BST50 in Cm, (001) plane strained biaxially by +4.5%, remaining dimensions unchanged
functional: DFT-PBEsol
theoretical band gap: 2.4 eV
measured: Ba0.5Sr0.5TiO3 (alloy, Pm-3m): optical gap 3.2 eV (film, spin-coated at 8000 rpm on Si, annealed at 850 C, Tauc plot from reflectance)

MgCaCl4 in C2/m, ordered, space group C2/m, 50% unlike pairs
functional: DFT (LDA)
theoretical band gap: 4.6 eV

14H-silicon carbide, -2.4% equibiaxial strain in (0001)
functional: DFT-PBEsol
theoretical band gap: 1.5 eV
measured: unstrained SiC (phase not stated): band gap 3.26 eV

ordered Zr0.25Ti0.75O2 in P2, external pressure of 15 GPa
functional: DFT-r2SCAN
theoretical band gap: 2.9 eV